Calculated properties

We ran r2SCAN+U on the (101) surface of β-VO(SO4) [Pnma] (ending in O over V) and found that its outward relaxation of surface O atoms relative to the slab center is 0.71 angstrom.
When a (010) slab of ε-Ag3Sn [Pmmn] (terminated by half a layer of AgSn, with 2 Ag beneath) is calculated with DFT (r2SCAN), the outward relaxation of surface Ag atoms relative to the slab center is -0.23 angstrom and the outward relaxation of surface Sn atoms relative to the slab center is -0.05 angstrom.
When a (110) slab of Ni2CuSn [Fm-3m] (Ni2CuSn-terminated, with Ni2CuSn beneath) is calculated with DFT (r2SCAN), the outward relaxation of surface Ni atoms relative to the slab center is -0.17 angstrom, the outward relaxation of surface Cu atoms relative to the slab center is -0.07 angstrom and the outward relaxation of surface Sn atoms relative to the slab center is 0.28 angstrom.
When the (001) surface of ScSe2 [C2/m] (ending in Se over ScSe) is calculated with DFT (r2SCAN), the outward relaxation of surface Se atoms relative to the slab center is 0.00 angstrom.
When a (112) slab of La2Pd4GaSi3 [P-4m2] (PdSi-terminated, with La2Pd2GaSi beneath) is calculated with DFT (r2SCAN), the outward relaxation of surface Pd atoms relative to the slab center is -0.33 angstrom and the outward relaxation of surface Si atoms relative to the slab center is -0.29 angstrom.
When the (100) surface of VO2(B) [C2/m] (ending in O over V and 2 O) is calculated with DFT (r2SCAN), the outward relaxation of surface O atoms relative to the slab center is -0.04 angstrom.
We ran DFT (r2SCAN) on a (100) slab of TbIrGe2 [Immm] (TbIrGe2-terminated, with TbIrGe2 beneath) and found that its outward relaxation of surface Ge atoms relative to the slab center is 0.21 angstrom and its outward relaxation of surface Ir atoms relative to the slab center is -0.12 angstrom.
We ran DFT (r2SCAN) on the (100) surface of FeOSe [P21/c] (ending in Se over Fe) and found that its outward relaxation of surface Se atoms relative to the slab center is 0.11 angstrom.
We ran DFT (r2SCAN) on the (10-10) surface of Li5In4 [P-3m1] (ending in Li2In over LiIn2) and found that its outward relaxation of surface In atoms relative to the slab center is -0.19 angstrom.
When a (010) slab of Zn3SeS2 [Cc] (Zn2SeS-terminated, with Zn2S2 beneath) is calculated with DFT (r2SCAN), the outward relaxation of surface Zn atoms relative to the slab center is -0.45 angstrom, the outward relaxation of surface Se atoms relative to the slab center is 0.19 angstrom and the outward relaxation of surface S atoms relative to the slab center is 0.08 angstrom.
When a (101) slab of Sr3In2O6 [I4/mmm] (InO-terminated, with O beneath) is calculated with DFT (r2SCAN), the outward relaxation of surface In atoms relative to the slab center is -0.23 angstrom and the outward relaxation of surface O atoms relative to the slab center is -0.01 angstrom.
When the (101) surface of CaAuGa [Pnma] (ending in Ca2Au over Ga) is calculated with DFT (r2SCAN), the outward relaxation of surface Ca atoms relative to the slab center is 0.00 angstrom and the outward relaxation of surface Au atoms relative to the slab center is -0.30 angstrom.
We ran DFT (r2SCAN) on a (010) slab of Cu2GeTeS2 [Imm2] (Cu-terminated, with S beneath) and found that its outward relaxation of surface Cu atoms relative to the slab center is -0.48 angstrom.
When the (101) surface of Ba2Cu3O4Cl2 [I4/mmm] (ending in half a plane of Cu over Ba) is calculated with DFT (r2SCAN), the outward relaxation of surface Cu atoms relative to the slab center is -0.30 angstrom.
When a (100) slab of Mn2SiO4 (manganese(II) orthosilicate) [Pnma] (Mn-terminated, with 2 O beneath) is calculated with r2SCAN+U, the outward relaxation of surface Mn atoms relative to the slab center is -0.39 angstrom.
We ran DFT (r2SCAN) on a (100) slab of KPO2F2 (potassium difluorophosphate) [Pnma] (terminated by half a layer of F, with PO2, F, K, half a layer of F and K beneath) and found that its outward relaxation of surface F atoms relative to the slab center is -0.98 angstrom.
When the (001) surface of FeGa2Se4 [P-42m] (ending in half a plane of Fe over 2 Se) is calculated with DFT (r2SCAN), the outward relaxation of surface Fe atoms relative to the slab center is -2.73 angstrom.
When a (112) slab of ordered CdTe0.5Se0.5 [P-4m2] (Cd-terminated, with CdTeSe beneath) is calculated with r2SCAN+rVV10, the outward relaxation of surface Cd atoms relative to the slab center is -0.60 angstrom.
When the (20-1) surface of Ta2PdSe6 [C2/m] (ending in Se over 2 Se) is calculated with r2SCAN+rVV10, the outward relaxation of surface Se atoms relative to the slab center is 0.02 angstrom.
We ran DFT (r2SCAN) on a (0001) slab of EuGe2-type calcium disilicide (terminated by half a layer of Ca, with Si beneath) and found that its outward relaxation of surface Ca atoms relative to the slab center is -0.25 angstrom.
When a (100) slab of gamma-magnesium orthogermanate (terminated by half a layer of Mg2O4, with Ge beneath) is calculated with DFT (r2SCAN), the outward relaxation of surface O atoms relative to the slab center is 0.14 angstrom and the outward relaxation of surface Mg atoms relative to the slab center is -0.44 angstrom.
We ran DFT (r2SCAN) on a (120) slab of PtSnS [Pca21] (Pt-terminated, with Sn2S2 beneath) and found that its outward relaxation of surface Pt atoms relative to the slab center is -1.04 angstrom.
When a (101) slab of Cs2TlBr5 [Pnma] (terminated by 2 Br, with Cs, TlBr (out of CsTlBr), Cs (out of CsTlBr), Br and 2 Br beneath) is calculated with r2SCAN+rVV10, the outward relaxation of surface Br atoms relative to the slab center is 0.01 angstrom.
We ran DFT (r2SCAN) on a (011) slab of CuCrZrS4 [Imma] (terminated by half a layer of Cr, with Cu beneath) and found that its outward relaxation of surface Cr atoms relative to the slab center is -0.49 angstrom.